Sn$_2$PbSi$_5$ (#111), -0.75% uniaxial strain along [001]
functional: vdW-DF3-opt1
D(E) averaged from about 0.2 eV below to about 0.2 eV above E$_F$: 0.022 states/eV per atom
strain energy per atom: 0.341 meV/atom
uniaxial stress σ (positive in tension): -0.519 GPa

AgCdAlTe3 (Cm)
functional: HSE06 hybrid DFT
lowest zone-center optical phonon frequency (negative if imaginary): 32.84 cm^-1